[r²SCAN] Ca₂YS₃ in #164: lattice constant a = 3.961 Å, lattice constant c = 9.812 Å, density = 3.303 g/cm³, mean distance to the nearest neighbour = 2.801 Å, shortest distance from S to its first shell of neighbours = 2.787 Å, longest distance from S to its first shell of neighbours = 2.834 Å
[HSE06] ScAlN₂ in #129, external pressure of 4.5 GPa: lattice constant a = 3.053 Å, lattice constant c = 8.379 Å, density = 4.249 g/cm³, mean distance to the nearest neighbour = 1.996 Å, shortest distance from Al to its first shell of neighbours = 1.914 Å, longest distance from Al to its first shell of neighbours = 2.160 Å
[r²SCAN] Mo₃Ag in #65: lattice constant a = 3.200 Å, lattice constant b = 4.375 Å, lattice constant c = 9.167 Å, density = 10.24 g/cm³, mean distance to the nearest neighbour = 2.710 Å
[r²SCAN] Zr₄CN₃ in #166, external pressure of 9 GPa: lattice constant a = 3.231 Å, lattice constant c = 31.63 Å, density = 7.295 g/cm³, mean distance to the nearest neighbour = 2.275 Å, shortest distance from C to its first shell of neighbours = 2.281 Å, longest distance from C to its first shell of neighbours = 2.281 Å
[r²SCAN+D3(BJ)] HfVI₆ in #12, +0.75% (0001) biaxial strain: lattice constant a = 7.268 Å, lattice constant b = 12.59 Å, lattice constant c = 6.699 Å, density = 5.369 g/cm³, mean distance to the nearest neighbour = 2.830 Å, shortest distance from Hf to its first shell of neighbours = 2.842 Å
[r²SCAN] B3PAsSb in P3m1, -1.5% biaxial strain in the (0001) plane: lattice constant a = 3.390 Å, lattice constant c = 8.489 Å, density = 5.111 g/cm³, mean distance to the nearest neighbour = 2.033 Å, shortest distance from P to its first shell of neighbours = 1.921 Å, longest distance from P to its first shell of neighbours = 2.053 Å
[r²SCAN] zirconium dialuminide in #191, -3% uniaxial deformation along [1-100]: lattice constant a = 4.316 Å, lattice constant c = 3.228 Å, density = 4.546 g/cm³, mean distance to the nearest neighbour = 2.640 Å, shortest distance from Zr to its first shell of neighbours = 2.940 Å, longest distance from Zr to its first shell of neighbours = 3.228 Å; vs experiment: unstrained ZrAl2 (C14, MgZn2 type Laves phase, P63/mmc): density 4.56 g/cm³ (calculated from X-ray cell)
[HSE06] Sc₂InAl₂N₅ in #107: lattice constant a = 3.108 Å, lattice constant c = 21.73 Å, density = 5.200 g/cm³, mean distance to the nearest neighbour = 2.098 Å
[HSE06] Ag₂GeS₂Se in #36: lattice constant a = 12.04 Å, lattice constant b = 7.149 Å, lattice constant c = 6.656 Å, density = 5.004 g/cm³, mean distance to the nearest neighbour = 2.342 Å, mean distance from Se to its 4 nearest neighbours = 2.591 Å
[r²SCAN] SrAg₂GeSi in #42: lattice constant a = 6.231 Å, lattice constant b = 6.265 Å, lattice constant c = 10.67 Å, density = 6.446 g/cm³, mean distance to the nearest neighbour = 2.662 Å, mean distance from Sr to its 16 nearest neighbours = 3.404 Å
[r²SCAN] Ti₂Pt₂GeSi in #115, +1.2% (001) biaxial strain: lattice constant a = 4.227 Å, lattice constant c = 5.833 Å, density = 9.346 g/cm³, mean distance to the nearest neighbour = 2.560 Å, shortest distance from Ge to its first shell of neighbours = 2.591 Å, longest distance from Ge to its first shell of neighbours = 2.591 Å
[r²SCAN] MnCo2Pd in P4mm: lattice constant a = 2.792 Å, lattice constant c = 6.580 Å, density = 9.037 g/cm³, mean distance to the nearest neighbour = 2.488 Å, shortest distance from Co to its first shell of neighbours = 2.364 Å, longest distance from Co to its first shell of neighbours = 2.957 Å